Simulation summary

HSE06 on r2SCAN geometries predicts that GaN (P63mc) with Ge on 6.25% of the N sites (2.7×10²¹ cm⁻³) (periodic array of neutral dopants, at the undoped r2SCAN lattice, no spin-orbit coupling) (remark: not checked against measurements; the valence band edge is ill-defined) has a calculated mean energy of the lowest majority-spin Ge p level in the gap (above the valence band edge) of 0.180 eV, a calculated bottom of the lowest majority-spin Ge p level in the gap (above the valence band edge) of -0.080 eV, a calculated top of the lowest majority-spin Ge p level in the gap (above the valence band edge) of 0.370 eV, a filling of the lowest majority-spin Ge p level in the gap of 100 % and a share on Ge of the lowest majority-spin Ge p level in the gap of 31 %.